DFT results

## (101)-oriented alpha-cristobalite SiO<sub>2</sub> with a silanol number of 4.9 OH/nm2 (all single silanols), reaction O-SiH3* + H → O-SiH2* + H2 (hydrogen abstraction by a radical; following O-H* + SiH3(NiPr2) → O-SiH3* + HNiPr2; the grafted Si is bonded to one O of the surface), cell area 1.63 nm²
r2SCAN+rVV10 results
remark: charges from the smooth valence density
net Bader charge of the reacting Si at the TS: 2.77 e